Simulation summary

Mn_Si at the coincidence-site-lattice interface between Si-terminated NiSi2(111) and Ti-terminated TiN(111), Γ = 1/0.88 atoms/nm², 7:12 interface supercell, twisted by 10.9°, TiN lattice strained -2.8% and -2.8% by r2SCAN (remark: not checked against measurements; an idealized interface, with no sites tried inside the TiN; the conductor would break within itself first) → surface segregation energy of a substitutional solute from bulk NiSi2 onto the NiSi2 fracture surface (< 0 when bound) 0.61 eV